First-principles data

| compound | symmetry | functional | mode-averaged longitudinal polar-optical phonon energy [meV] |
|---|---|---|---|
| Sr₂CaP₂ | Cmc2₁ | r2SCAN | 31 |
| Sr₂ZnWO₆ (strontium zinc tungstate) | I4/m | r2SCAN | 67 |